RuIr2Co (C2/m), -0.8% biaxial strain in the (001) plane
functional: DFT (PBE)
lattice constant a: 8.772 Å
lattice constant b: 2.667 Å
lattice constant c: 4.637 Å
density: 16.92 g/cm³
mean distance to the nearest neighbour: 2.641 Å
shortest distance from Ir to its first shell of neighbours: 2.638 Å

ReSSe (#186), pressurized to 2 GPa
functional: PBE+D3(BJ)
lattice constant a: 3.107 Å
lattice constant c: 12.39 Å
density: 9.528 g/cm³
mean distance to the nearest neighbour: 2.433 Å
shortest distance from Se to its first shell of neighbours: 2.573 Å
longest distance from Se to its first shell of neighbours: 2.573 Å